When YCoNi4 in P6/mmm is calculated with r²SCAN, the total magnetic moment per atom is 0.5 μ_B/atom. When PbAu2SeS in P212121 is calculated with r2SCAN+rVV10, the total magnetic moment per atom is 0.0 μ_B/atom. We ran r2SCAN+U on Cs2NaVF6 in R-3m (remark: the magnetic order is undecided) and found that its total magnetic moment per atom is 0.2 μ_B/atom. We ran r²SCAN on KAgC2 in P4/mmm and found that its total magnetic moment per atom is 0.0 μ_B/atom.